Computed values

compound & symmetry & method & result \\
\hline
rhombohedral Ca$_3$IrO$_6$ & R-3 & r²SCAN & conduction-band density-of-states effective mass 7.0 m0; effective density of states in the conduction band at 300 K 4.6e+20 cm⁻³; E(next same-spin CB) − E(lowest CB) 0.01 eV; E$_{CBM}$(opposite spin) − E$_{CBM}$ 0.05 eV; effective hole mass 7.9 m0; m$_h$* (DOS) 10 m0 \\
orthorhombic La$_4$CoInBi & Cmcm & r²SCAN & imaginary part of the interband dielectric function at 3 eV 12; imaginary part of the interband dielectric function at 5 eV 8.3 \\
rhombohedral AuRhF$_6$ & R-3 & r²SCAN & gold 5d occupation number per atom 8.9; occupied Au 5d band center relative to the valence band maximum -3.30 eV; rhodium 4d occupation number per atom 6.9; occupied Rh 4d band center relative to the valence band maximum -2.46 eV; fluorine 2p occupation number per atom 5.5; occupied F 2p band center relative to the valence band maximum -4.31 eV \\
orthorhombic SrPd & Pnma & r²SCAN & volume 27 Å³/atom \\
hexagonal vanadium monoselenide (VSe) & P6$_3$/mmc & r2SCAN shifted to the HSE06 gap & energy at which direct absorption first reaches 1 per micrometre 3.01 eV; calculated E$_{onset}$ − E$_g$ 0.31 eV; energy at which direct absorption first reaches 10 per micrometre 3.08 eV; α at 589 nm (direct transitions only) 0.00 per μm; ideal solar cell efficiency for a 0.5 μm thick absorber with direct absorption only 4.0 % \\
tetragonal SrLa$_2$YIr & P4/mmm & r²SCAN & average Bader charge of Sr 0.90 e; average Bader charge of La 0.66 e; average Bader charge of Y 0.63 e; average Bader charge of Ir -2.82 e \\
orthorhombic Ag$_2$Au$_5$Al & Pbam & r²SCAN & Ag 4d partial density of states at the Fermi level per eV per Ag atom 0.056; Au 5d partial density of states at the Fermi level per eV per Au atom 0.082; Al 3p partial density of states at the Fermi level per eV per Al atom 0.45 \\
trigonal EuAl$_2$Ge$_2$ & P-3m1 & r²SCAN & average Bader charge of Eu 1.32 e; average Bader charge of Al 1.74 e; average Bader charge of Ge -2.40 e \\